rhombohedral WTe3Se8 (R-3m) | r2SCAN+rVV10 (remark: doubtful: the cell and its end members may not have kept one structure) | energy of mixing from TeSe2 and WSe2 in the R-3m structure: 33.01 meV/atom